First-principles data

GaAs, doped with 10^17 cm⁻³ Zn, grown at 550 °C with anion share 0.3 | HSE (33% exact exchange) defect and phase energies with PBEsol corrections in mass action | chemical potential excess over saturation: -0.707 eV